Computed values

Calculations on the (001) surface of tetragonal TbRuSi (P4/nmm, #129) with RPBE (remark: on (001), nearest to Si) yield a barrier to splitting gaseous N2 in RPBE of 0.64 eV, a barrier to splitting adsorbed N2 in RPBE of 0.95 eV, a transition-state energy for splitting N2 in RPBE of 0.64 eV and an energy of N2's fragments side by side in RPBE of -0.78 eV.
With RPBE, we obtain for the (001) surface of PrFe2P2 (I4/mmm) (remark: on the Pr side of (001), nearest to P and Pr) a barrier to splitting gaseous N2 in RPBE of 1.32 eV, a barrier to splitting adsorbed N2 in RPBE of 1.49 eV and a transition-state energy for splitting N2 in RPBE of 1.32 eV.
With RPBE, we obtain for the (110) surface of cubic Gd2RuPd (Fm-3m, #225) a barrier to splitting gaseous N2 in RPBE of 0.64 eV, a barrier to splitting adsorbed N2 in RPBE of 1.42 eV, a transition-state energy for splitting N2 in RPBE of 0.64 eV, an adsorption energy of whole N2 in RPBE of -0.78 eV and an energy of N2's fragments side by side in RPBE of 0.45 eV.
Calculations on the (103) surface of NdNi2Si2 (I4/mmm) with RPBE yield a barrier to splitting gaseous N2 in RPBE of 1.41 eV, a barrier to splitting adsorbed N2 in RPBE of 1.71 eV, a transition-state energy for splitting N2 in RPBE of 1.41 eV, an adsorption energy of whole N2 in RPBE of -0.29 eV and an energy of N2's fragments side by side in RPBE of -0.24 eV.